Si, iron-indium pair (Fe_i–In_Si), charge 0, spin 3/2, about C2v symmetry, nucleus: Si with 4 Si at 2.34 to 2.41 Å and 1 Fe at 2.78 Å, 2.78 Å from the atom with the most spin, mean of 4 alike | r²SCAN on HSE06 geometries (remark: the isotropic part lacks core polarization) | isotropic ²⁹Si hyperfine coupling a: -4.20 MHz | axial ²⁹Si hyperfine coupling b (A∥ = a + 2b): 0.66 MHz